First-principles data

glassy Al2O3–SiO2–ZrO2 (33.3 mol% Al2O3, 46.7 mol% SiO2, 20 mol% ZrO2) was studied in r²SCAN+rVV10 (remark: a learned potential made the glass), where its density equals 3.111 g cm⁻³, its Young modulus equals 109 GPa, its ⟨CN_cation⟩ equals 4.58, its bond length (mean) equals 1.819 Å and its per-atom formation energy equals -3.16 eV per atom.

amorphous B64Si31Al5 oxide was studied in r²SCAN+rVV10 (remark: a learned potential made the glass), where its density equals 1.953 g cm⁻³, its Young modulus equals 28.3 GPa, its ⟨CN_cation⟩ equals 3.38, its bond length (mean) equals 1.481 Å and its per-atom formation energy equals -2.69 eV per atom.